formula & symmetry & theory & TDDFT principal electron energy-loss peak position [eV] \\
\hline
2H-Si & - & time-dependent r2SCAN & 17.0 \\
WRe$_8$C & P3m1 & time-dependent r2SCAN & 28.4 \\
Tc$_4$Os$_4$CN & R$\bar{3}$m & time-dependent r2SCAN & 30.6 \\
Re2OsC & P-6m2 & time-dependent r2SCAN & 30.3 \\
Be$_2$Si$_8$C$_9$ & P$\bar{4}$m2 & time-dependent r2SCAN & 22.6 \\
Ru$_2$B & P4$_2$/mnm & time-dependent r2SCAN & 27.1 \\
AlP & Pbam & time-dependent r2SCAN & 16.8 \\
WRuB$_4$ & P$\bar{6}$m2 & time-dependent r2SCAN & 26.3 \\
Mo$_2$Os$_7$C & P$\bar{6}$m2 & time-dependent r2SCAN & 30.1 \\
Ba$_4$Ir$_3$O$_{10}$ & Cmce & time-dependent r2SCAN & 28.6 \\
Tc$_2$OsC & P$\bar{6}$m2 & time-dependent r2SCAN & 29.8 \\
LiRu$_8$N & P3m1 & time-dependent r2SCAN & 30.5 \\